Simulation summary

At the ωB97M-V/SMD//B3LYP-D4 with 12 explicit outer waters level, [ScF2(OH)(H2O)3]⁰(aq) (octahedral structure, 2S + 1 = 1) shows a sum of IAO charges on the outer-shell water molecules of 0.11 e.

At the ωB97M-V/SMD//B3LYP-D4 with 12 explicit outer waters level, [ZnI2(H2O)2]⁰(aq) (singlet with a tetrahedral ligand arrangement) shows a sum of IAO charges on the outer-shell water molecules of 0.27 e.